Calculated properties

effective-mass theory with HSE06 parameters and dopant level gives GaAs with 1×10¹³ cm⁻³ Ge at +0.3% strain a BE of 29.2 meV and an rms radius r_rms of 3.41 nm.